DFT results

formula; symmetry; theory; result
Ba2PI; R-3m, #166; DD-RSH-CAM with spin-orbit coupling; calculated Eg^dir − Eg (DD-RSH-CAM) 0.00 eV
NiSrLi6O6; R-3m, #166; DFT-PBE; average volume per atom 9.3 A^3/atom